Compound; Space group; Functional; ΔE_f [eV atom⁻¹]; measured
Al₃AgO₅; Cm; r2SCAN; -2.8; -
CoB₄O₆F₂; P-3; r2SCAN+U+rVV10; -2.6; -
Fe₇Zn₂O₁₂; C2/m; r2SCAN+U; -1.7; -
MgGd₂O₄; Pbam; r2SCAN; -3.4; -
Pb2PoS; P-3m1; r2SCAN; -0.4; -
Cu3VS3; R3c; r2SCAN+rVV10; -0.6; -
MgYLaO₄; Cmcm; r2SCAN; -3.4; -
Co₂Sr₃O₆; Ccce; r2SCAN+U; -2.3; -
cupric phosphate (Cu₃(PO₄)₂); P2₁/c; r2SCAN; -1.7; Cu3(PO4)2 (P-1): formation enthalpy -2231.4 kJ/mol (298 K)
CoMnGe₂; C2/m; r2SCAN; -0.1; -
SnPtO; P-1; r2SCAN+rVV10; -1.1; -
Cr₃NiO₆; R-3m; r2SCAN+U; -1.8; -